Computed values

Task: estimate the r²SCAN result for SnSi11 (space group P-4m2) (+1% biaxial strain in the (001) plane).
Answer: lowest optical phonon frequency at Γ (imaginary shown as negative) 71.99 cm⁻¹

Task: estimate the PET-MAD-S 1.6 (machine-learned potential) result for monoclinic AuB₃Sb₃ (space group Pm).
Answer: lowest optical phonon frequency at Γ (imaginary shown as negative) -74.81 cm⁻¹

Task: estimate the GGA-PBEsol result for orthorhombic ordered Ge₀.₅Si₀.₅O₂ (space group Cmmm) (+1.12% shear strain between [001] and [100]).
Answer: lowest optical phonon frequency at Γ (imaginary shown as negative) 179.1 cm⁻¹

Task: estimate the LDA result for trigonal ordered InP₀.₅As₀.₅ (space group P3m1) (-1.5% uniaxial strain along [0001]).
Answer: lowest optical phonon frequency at Γ (imaginary shown as negative) 41.87 cm⁻¹